Calculated properties

- CO/TiN(100), N/Ti-terminated surface, surface cell area 1.07 nm²: rev-vdW-DF2 (remark: not checked against measurements; at best metastable in rev-vdW-DF2; a forced packing, past saturation) mean adsorption energy per adsorbate at 15.8 per nm² (negative values mean binding) -0.08 eV
- C6H6 adlayer on the Al-terminated Al3Ti (110) facet, surface cell area 1.87 nm²: optB88-vdW//rev-vdW-DF2 (remark: not checked against measurements; at best metastable in rev-vdW-DF2; a forced packing, past saturation; lies above a mixture of thinner and denser layers in rev-vdW-DF2) mean adsorption energy per adsorbate at 3.7 per nm² (negative values mean binding) 0.71 eV
- NH3(ads) on Ir(211), surface cell area 1.09 nm²: rev-vdW-DF2 (remark: at best metastable in rev-vdW-DF2) mean adsorption energy per adsorbate at 9.1 per nm² (negative values mean binding) -0.60 eV
- layer of Zn adatoms on the (111) surface of Ni, surface cell area 0.85 nm²: RPBE//rev-vdW-DF2 (remark: not checked against measurements) mean adsorption energy per adsorbate at 1.2 per nm² (negative values mean binding) -1.06 eV, mean adsorption energy per adsorbate at 11.8 per nm² (negative values mean binding) -1.19 eV, mean adsorption energy per adsorbate at 14.2 per nm² (negative values mean binding) -1.20 eV, mean adsorption energy per adsorbate at 16.5 per nm² (negative values mean binding) -1.14 eV, mean adsorption energy per adsorbate at 18.9 per nm² (negative values mean binding) -1.10 eV
- C6H6 adlayer on the Si-terminated Mo3Si (110) facet, surface cell area 2.03 nm²: optB88-vdW//rev-vdW-DF2 (remark: not checked against measurements) mean adsorption energy per adsorbate at 3.4 per nm² (negative values mean binding) -0.65 eV
- adlayer of chd on Ru/Si-terminated CsCl-type RuSi(110), 1.7 nm² cell, chd: 1,3-cyclohexadiene: rev-vdW-DF2 (remark: not checked against measurements; a forced packing, past saturation) mean adsorption energy per adsorbate at 2.9 per nm² (negative values mean binding) -0.80 eV
- CH3 adlayer on the Sc/Si-terminated ScSi(010) surface (c < a < b), surface cell area 1.16 nm²: r2SCAN+rVV10//rev-vdW-DF2 (remark: not checked against measurements) mean adsorption energy per adsorbate at 0.9 per nm² (negative values mean binding) -2.22 eV, mean adsorption energy per adsorbate at 3.4 per nm² (negative values mean binding) -2.25 eV, mean adsorption energy per adsorbate at 5.2 per nm² (negative values mean binding) -2.05 eV, mean adsorption energy per adsorbate at 6.9 per nm² (negative values mean binding) -1.95 eV, mean adsorption energy per adsorbate at 8.6 per nm² (negative values mean binding) -1.76 eV, mean adsorption energy per adsorbate at 13.8 per nm² (negative values mean binding) -1.07 eV
- AlCl adlayer on the Al-terminated Al3Ta (110) facet, surface cell area 1.4 nm²: r2SCAN+rVV10//rev-vdW-DF2 (remark: not checked against measurements; at best metastable in rev-vdW-DF2) mean adsorption energy per adsorbate at 0.7 per nm² (negative values mean binding) -1.85 eV, mean adsorption energy per adsorbate at 7.2 per nm² (negative values mean binding) -2.36 eV, mean adsorption energy per adsorbate at 10.8 per nm² (negative values mean binding) -2.12 eV, mean adsorption energy per adsorbate at 11.5 per nm² (negative values mean binding) -1.98 eV
- an adlayer of CO on Pt(111), 1.29 nm² cell: r2SCAN+rVV10//rev-vdW-DF2 mean adsorption energy per adsorbate at 0.8 per nm² (negative values mean binding) -2.15 eV, mean adsorption energy per adsorbate at 2.3 per nm² (negative values mean binding) -2.06 eV, mean adsorption energy per adsorbate at 4.7 per nm² (negative values mean binding) -2.02 eV, mean adsorption energy per adsorbate at 7.0 per nm² (negative values mean binding) -1.97 eV, mean adsorption energy per adsorbate at 9.3 per nm² (negative values mean binding) -1.87 eV, mean adsorption energy per adsorbate at 11.7 per nm² (negative values mean binding) -1.66 eV
- an adlayer of NO on Si-terminated hexagonal MoSi2(10-11), 1.07 nm² cell: RPBE//rev-vdW-DF2 (remark: not checked against measurements; the surface itself rearranges; at best metastable in rev-vdW-DF2; a structure isn't fully relaxed) mean adsorption energy per adsorbate at 10.3 per nm² (negative values mean binding) -0.88 eV
- AlF/NiAl(110), Al/Ni-terminated surface, surface cell area 0.94 nm²: optB88-vdW//rev-vdW-DF2 (remark: not checked against measurements) mean adsorption energy per adsorbate at 1.1 per nm² (negative values mean binding) -2.09 eV, mean adsorption energy per adsorbate at 8.5 per nm² (negative values mean binding) -2.37 eV, mean adsorption energy per adsorbate at 9.6 per nm² (negative values mean binding) -2.33 eV, mean adsorption energy per adsorbate at 10.7 per nm² (negative values mean binding) -2.28 eV
- CO on Si-terminated t-WSi2(112), surface cell area 1.24 nm²: r2SCAN+rVV10//rev-vdW-DF2 (remark: not checked against measurements; at best metastable in rev-vdW-DF2; a forced packing, past saturation) mean adsorption energy per adsorbate at 12.9 per nm² (negative values mean binding) -0.38 eV
- NH3(ads) on Rh(111), surface cell area 1.01 nm²: r2SCAN+rVV10//rev-vdW-DF2 (remark: the slab's lower magnetic state isn't used) mean adsorption energy per adsorbate at 7.0 per nm² (negative values mean binding) -0.71 eV
- an adlayer of PhEt on Mo(110), 1.75 nm² cell, PhEt: ethylbenzene: optB88-vdW//rev-vdW-DF2 (remark: not checked against measurements) mean adsorption energy per adsorbate at 0.6 per nm² (negative values mean binding) -2.56 eV, mean adsorption energy per adsorbate at 1.1 per nm² (negative values mean binding) -2.53 eV, mean adsorption energy per adsorbate at 1.7 per nm² (negative values mean binding) -2.48 eV, mean adsorption energy per adsorbate at 2.3 per nm² (negative values mean binding) -2.36 eV
- an adlayer of chd on Ru(10-15), 1.69 nm² cell, chd: 1,3-cyclohexadiene: r2SCAN+rVV10//rev-vdW-DF2 (remark: not checked against measurements; a forced packing, past saturation) mean adsorption energy per adsorbate at 3.5 per nm² (negative values mean binding) -2.04 eV
- an adlayer of CH3 on Cu(111), 0.9 nm² cell: r2SCAN+rVV10//rev-vdW-DF2 (remark: a forced packing, past saturation) mean adsorption energy per adsorbate at 12.2 per nm² (negative values mean binding) -0.85 eV